DFT (r2SCAN) predicts that the monoclinic Ni₇Nb₂ (131̄) surface in C2/m (NSP calculation) has an E_vac − EF of 4.4 eV. DFT (r2SCAN) predicts that tetragonal Co₂PrP₂ in I4/mmm has a bulk modulus B0 of 112 GPa. DFT (r2SCAN) gives hexagonal PbEr₂C in P6₃/mmc an atomic volume of 22 Å3/atom. DFT (r2SCAN) predicts that the triclinic NbBe₈Cd₁₅O₂₄ (1̄11) surface in P1 has a surface energy of 0.8 J/m².